Computed values

At the r2SCAN ΔSCF on r2SCAN+rVV10 geometries level, a surface Si atom (bonded to 3 Si, and to N of the adsorbate; 1.4 Å below the adsorbate-free surface's top heavy atom) beside reacted ZrCp(NMe2)3 (split into C9H17FN2Zr (with F from the slab, on F) and C2H6N (on Si)) on F–Si(100)(2×1) with one Si–F bond per dimer atom (adsorbed at a surface density of 0.85 × 10¹⁴ per cm²) (remark: its lab check passed, but had no case like this; other products may be lower) shows an initial-state contribution to the Si 2p3/2 core-level shift relative to the substrate peak of 0.13 eV. At the binary-encounter-Bethe (BEB) theory on G0W0 levels//ωB97X-D3(BJ) level, gaseous Nb(iPr)Cl4 (name: tetrachloro(isopropyl)niobium) (remark: not checked against measurements) shows a total electron-impact ionization cross section at 100 eV of 26.2 Å², a total electron-impact ionization cross section at 200 eV of 20.3 Å², a total electron-impact ionization cross section at 500 eV of 11.7 Å² and a total electron-impact ionization cross section at 1000 eV of 7.03 Å². According to rev-vdW-DF2, an ordered monolayer of the carboxylic acid C13H10O2 (R-COOH → RCOO* + ½ H2, R = biphenyl-4-yl) on Ta(110) (clean surface) (Γ = 4.35 molecules nm⁻², 2/cell) (remark: a carboxylate has bent over, and binds through its carbon too) has a mean number of adsorbate–substrate bonds of 7 per molecule, an average O(molecule)–Ta(surface) bond distance of 2.17 angstrom and an average C(molecule)–Ta(surface) bond distance of 2.48 angstrom. At the ωB97M-V/SMD//B3LYP-D4 level, the third transition state in the aqueous cleavage of the Si-Si bond of Si(OH)2-Si on an edge of a ten-atom cage cut from silicon and capped with H, as on a (100) face (a cluster model of silicon) by water (helped by NH3) (3 further explicit waters, etchant at 1 mol/L, associative path; at this point: H transfer) shows a net atomic charge of the silicon centre from intrinsic atomic orbitals of 1.55 e and an IAO partial charge of the leaving silicon atom of -0.19 e. At the r2SCAN level, one impact of a neutral 25 eV Ar atom on restructured form of amorphous Al2O3 with F (normal incidence at 0 K, aimed 0.1 Å off the highest Al, the path missing an F 1.3 Å above the top by 0.84 Å and a top-level Al by 0.10 Å, when the force on the projectile is largest) (remark: not checked against measurements; one trajectory, not a mean; a learned potential made the glass) shows a potential energy V (zero for the slab at rest with the projectile far away) of 6.68 eV. At the rev-vdW-DF2 level, atomic H adsorbed on Si-terminated C54-TiSi2(111) precovered with 13.9 H per nm² (1.36 nm² surface supercell) (remark: the surface itself rearranges; may include a further rebuilding of the surface) shows a d(H_ads–Si_surf), shortest of 1.61 angstrom and a d(H_ads–Ti_surf), shortest of 1.97 angstrom. At the HSE06 on r2SCAN geometries level, an O atom (bonded to 2 Ga and 1 Zn; 2.81 Å from the defect) at an O vacancy with one H 3.0 Å away (charge -1; as H on metal; the missing O was bonded to 2 Ga and 2 Zn; the metals nearest to the vacant site are Ga at 1.1 Å, Ga at 1.7 Å, Zn at 2.5 Å, Ga at 3.2 Å and Zn at 3.4 Å) in a-GaZnO (Ga:Zn = 2:1) (remark: such values missed their lab check; a learned potential made the glass; metals trap two of the electrons; includes a lasting rearrangement of the glass) shows an electric quadrupole coupling constant C_Q of the O-17 nucleus of 5.34 MHz. According to r2SCAN+rVV10//rev-vdW-DF2, the reaction NiCl2* → NiCl* + Cl* on Al/Ni-terminated NiAl(110) precovered with 12.8 Al per nm² (0.94 nm² cell) (remark: this method puts whole depositions too far uphill; it may split as it lands; the surface itself rearranges) has a ΔE_r (each adsorbed species calculated separately) of 0.23 eV.